Simulation summary

With r²SCAN, we obtain for TaNbN$_2$ (#44) a magnetic moment per atom of 0.00 μB per atom.
With PBE, we obtain for SrCrO4 (I41/a) a magnetic moment per atom of 0.00 μB per atom.
Calculations on KCd$_4$P$_3$ (#38) with r²SCAN yield a magnetic moment per atom of 0.00 μB per atom.
With r²SCAN, we obtain for HfZrTi$_4$ (#156) (remark: the magnetic order is undecided) a magnetic moment per atom of 0.07 μB per atom.
Calculations on CsLiZnS2 (P4222) with r²SCAN+rVV10 yield a magnetic moment per atom of 0.00 μB per atom.
Calculations on LiMnVS3 (R3c) with r²SCAN yield a magnetic moment per atom of 0.00 μB per atom.
With r²SCAN, we obtain for Ti$_3$Rh$_2$IrAs$_3$ (#156) a magnetic moment per atom of 0.00 μB per atom.
Calculations on barium nickel tungstate (Ba$_2$NiWO$_6$) (#164) with r²SCAN+U yield a magnetic moment per atom of 0.00 μB per atom.
Measurements on LiFe5O8 (P4332) find a saturation moment per atom of 0.34 μB (absolute saturation, 0 K). With r²SCAN+U, we obtain for α-lithium ferrite (remark: the magnetic order is undecided) a magnetic moment per atom of 0.36 μB per atom.
Calculations on Ba$_2$PoI$_2$ (#166) with rev-vdW-DF2 yield a magnetic moment per atom of 0.00 μB per atom.
With r²SCAN, we obtain for NaZnGa (Imma) a magnetic moment per atom of 0.00 μB per atom.
Calculations on K$_2$PdS$_2$ (#71) with HSE06+D3 yield a magnetic moment per atom of 0.00 μB per atom.
With r²SCAN, we obtain for layered Li2MnO3 (C2/m) a magnetic moment per atom of 0.00 μB per atom.
Calculations on Y2InAs (Pmmn) with r²SCAN yield a magnetic moment per atom of 0.05 μB per atom.
Calculations on ZrTiNi (#63) with r²SCAN yield a magnetic moment per atom of 0.00 μB per atom.
With r²SCAN, we obtain for Na$_4$Si$_2$As$_2$O$_3$ (#155) a magnetic moment per atom of 0.00 μB per atom.